First-principles data

## molybdenum in rhodium at 500 K
r²SCAN results
free energy of solute segregation to grain boundaries: -0.164 eV
E_seg at the most stable site: -0.175 eV
ΔV per solute atom: 1.489 Å3

## potassium in gold at 650 K
r²SCAN results
free energy of solute segregation to grain boundaries: -1.037 eV
E_seg at the most stable site: -1.047 eV
ΔV per solute atom: 11.055 Å3

## boron in tantalum at 550 K
r²SCAN results
free energy of solute segregation to grain boundaries: -3.077 eV
E_seg at the most stable site: -3.040 eV
ΔV per solute atom: 10.071 Å3

## chromium in ruthenium at 450 K
r²SCAN results
free energy of solute segregation to grain boundaries: -0.179 eV
E_seg at the most stable site: -0.193 eV
ΔV per solute atom: -0.998 Å3

## zinc in palladium at 900 K
r²SCAN results
free energy of solute segregation to grain boundaries: -0.092 eV
E_seg at the most stable site: -0.234 eV
ΔV per solute atom: -1.785 Å3

## antimony in copper at 600 K
r²SCAN results
free energy of solute segregation to grain boundaries: -0.717 eV
E_seg at the most stable site: -1.094 eV
ΔV per solute atom: 11.550 Å3